First-principles data

crystal & case & theory & remark & total co-adsorption energy of the two molecules in the initial state, negative for binding [eV] & ΔE$_{rxn}$ (separated reactants → separated products) [eV] & reaction energy from the separated reactants to the separated products, at the best site found [eV] & final-state energy before desorption, relative to the separated reactants [eV] & energy change on desorption of the gaseous product [eV] \\
\hline
α-cristobalite SiO2(101) with 4.9 single silanols per nm² & etch step (*CH2)(*O)2SiF + HF(g) + H2O(g) → (*O)2SiF2 + *CH3 + H2O(g) (HF breaking the Si-C back bond, with H2O as the proton's relay; CH2 in place of one of the site's O neighbours), 1.63 nm² cell & r2SCAN+rVV10 & not checked against measurements & -1.31 & -0.57 & -0.65 & -1.16 & 0.59 \\